Simulation summary

Within rev-vdW-DF2, Sr(OH)2 (Pnma) is found to have a theoretical band gap of 4.1 eV. Experiment gives Tm2ZnS4 (Pnma) a band gap of 3.6 eV (olivine type). Within r²SCANh, Tm2ZnS4 (Pnma) (on the r2SCAN structure) (remark: 4f levels left out) is found to have a theoretical band gap of 3.4 eV. Experiment gives ZrSeS (P-3m1) a band gap of 1.46 eV (single crystal, n-type, approximate). ZrSeS (P3m1) was studied in RPBE (remark: it relaxed far from the starting structure), where its theoretical band gap equals 0.8 eV. Within PBE0, hexagonal perovskite Ba3MgSb2O9 is found to have a theoretical band gap of 5.7 eV.